Computed values

| Crystal | Symmetry | Case | Functional | Result | experiment |
|---|---|---|---|---|---|
| orthorhombic CuLaBa$_3$As$_4$ | Pmn2$_1$ | no spin | DFT (r2SCAN) | ρ$_{calc}$ 5.33 g/cc; energy of cohesion 4.02 eV per atom | - |
| tetragonal MgRb$_2$Br$_4$ | I4/mmm | - | r2SCAN+rVV10 | ρ$_{calc}$ 3.66 g/cc; energy above the lowest-energy combination of other phases 8 meV per atom; energy of cohesion 3.23 eV per atom | - |
| ZnFeAl2Te6 | P1 | - | r2SCAN+rVV10 | ρ$_{calc}$ 5.26 g/cc; energy above the lowest-energy combination of other phases 103 meV per atom; energy of cohesion 3.23 eV per atom | - |
| CaGa5Si3 | P21/m | - | DFT (r2SCAN) | ρ$_{calc}$ 4.34 g/cc; energy above the lowest-energy combination of other phases 81 meV per atom; energy of cohesion 3.52 eV per atom; Fermi-level density of states 0.21 per eV per atom | - |
| Li3AsO4 | Pmn21 | - | DFT (r2SCAN) | ρ$_{calc}$ 3.20 g/cc; energy above the lowest-energy combination of other phases -146 meV per atom; energy of cohesion 4.46 eV per atom | density 3.07 g/cm³ (orthorhombic, 288 K) |
| tetragonal Co$_4$ZnS$_5$ | I-4m2 | - | DFT (r2SCAN) | ρ$_{calc}$ 4.21 g/cc; energy above the lowest-energy combination of other phases 9 meV per atom; energy of cohesion 4.11 eV per atom | - |
| CuTi2SbO6 | P31m | - | r2SCAN+rVV10 | ρ$_{calc}$ 4.48 g/cc; energy above the lowest-energy combination of other phases 96 meV per atom; energy of cohesion 5.79 eV per atom | - |
| rhombohedral NaSiB$_3$ | R-3m | - | DFT (r2SCAN) | ρ$_{calc}$ 2.35 g/cc; energy of cohesion 5.02 eV per atom | - |
| orthorhombic NbTiTh$_2$Sb$_2$ | Immm | - | DFT (r2SCAN) | ρ$_{calc}$ 9.26 g/cc; energy of cohesion 5.32 eV per atom; Fermi-level density of states 0.646 per eV per atom | - |
| ZrWO5 | P-1 | - | r2SCAN+rVV10 | ρ$_{calc}$ 6.96 g/cc; energy above the lowest-energy combination of other phases 34 meV per atom; energy of cohesion 7.02 eV per atom | - |
| monoclinic AlNi$_4$Si$_3$ | Pm | - | DFT (r2SCAN) | ρ$_{calc}$ 5.92 g/cc; energy above the lowest-energy combination of other phases 49 meV per atom; energy of cohesion 5.01 eV per atom; Fermi-level density of states 0.23 per eV per atom | - |
| tetragonal Rb$_2$GeF$_6$ | P4/mmm | - | DFT (r2SCAN) | ρ$_{calc}$ 3.97 g/cc; energy above the lowest-energy combination of other phases 283 meV per atom; energy of cohesion 3.90 eV per atom | - |
| Y2WN4 | Fd-3m | - | DFT (r2SCAN) | ρ$_{calc}$ 6.99 g/cc; energy of cohesion 6.34 eV per atom | - |
| orthorhombic NiCuO$_2$ | Cmme | - | r2SCAN+U | ρ$_{calc}$ 6.81 g/cc; energy above the lowest-energy combination of other phases 61 meV per atom | - |
| RhVS4 | P4122 | - | r2SCAN+rVV10 | ρ$_{calc}$ 4.34 g/cc; energy of cohesion 4.55 eV per atom; Fermi-level density of states 0.147 per eV per atom | - |
| Sr2La2NiTa2N7 | Immm | - | DFT-PBEsol | ρ$_{calc}$ 7.41 g/cc; energy above the lowest-energy combination of other phases 59 meV per atom; Fermi-level density of states 0.15 per eV per atom | - |
| Mn6CN2 | I41/amd | - | r2SCAN+rVV10 | ρ$_{calc}$ 6.27 g/cc; energy of cohesion 4.58 eV per atom; Fermi-level density of states 0.368 per eV per atom | - |
| rock-salt GaN | - | - | DFT (r2SCAN) | ρ$_{calc}$ 7.42 g/cc; energy of cohesion 3.99 eV per atom | GaN (P63mc): cohesive energy 4.48 eV per atom (printed per chemical bond, four bonds per atom pair); GaN (wurtzite, P63mc): density 6.15 g/cm³ |
| monoclinic Au$_2$Mn$_2$O$_5$ | C2 | - | r2SCAN+U | ρ$_{calc}$ 8.71 g/cc; energy above the lowest-energy combination of other phases 26 meV per atom | - |
| monoclinic Co$_2$TaZr | P2$_1$/m | - | DFT-PBEsol | ρ$_{calc}$ 10.95 g/cc; energy above the lowest-energy combination of other phases 16 meV per atom; Fermi-level density of states 0.89 per eV per atom | - |
| orthorhombic HfY$_2$O$_5$ | Pnma | - | DFT (r2SCAN) | ρ$_{calc}$ 6.39 g/cc; energy of cohesion 7.40 eV per atom | - |
| hexagonal WSr$_3$P$_4$ | P6$_3$ | - | DFT (r2SCAN) | ρ$_{calc}$ 3.83 g/cc; energy above the lowest-energy combination of other phases 144 meV per atom; energy of cohesion 4.26 eV per atom | - |
| Mg6Ga2O9 | R-3m | - | DFT (r2SCAN) | ρ$_{calc}$ 4.14 g/cc; energy of cohesion 5.12 eV per atom | - |
| hexagonal ZrRhTe$_4$ | P6$_3$/mmc | - | r2SCAN+rVV10 | ρ$_{calc}$ 6.98 g/cc; energy above the lowest-energy combination of other phases 109 meV per atom; energy of cohesion 4.30 eV per atom; Fermi-level density of states 0.54 per eV per atom | - |